formula  case  theory  remark  result
otherwise clean Si(001)-2×1  band of the bend of GeH bonded to three Si (4 modes per cell) at the reacting site before the step H* + H* → H2(g) (at neighbouring atoms of two dimers in one row (Ge-H and Ge-H)), 2.4 nm² cell  r2SCAN+rVV10  not checked against measurements; this method's intensities are noisy on Si and Ge, and weak ones by twofold or more  IR intensity per cell with the field normal to the surface 0.1 km/mol
OH-terminated amorphous SiO2 (4.1 OH nm⁻²)  band of the bend of CH bonded to two C and Hf (mixed with the C-C stretch of CH bonded to two C and Hf; the highest in wavenumber of 6 such; 2 modes per cell) at the reacting site after the step O-H* + O-Hf(C5H5)(NMe2)2* → (O)2Hf(C5H5)(NMe2)* + HNMe2 (earlier: HfCp(NMe2)3 binds at O-H and loses NMe2 as HNMe2), 1.5 nm² surface cell  DFT-PBEsol  not checked against measurements; one small patch, and a learned potential made the glass; the product may have lower forms; rough, from few k-points  total in-plane IR intensity per cell (both components added) 12 km/mol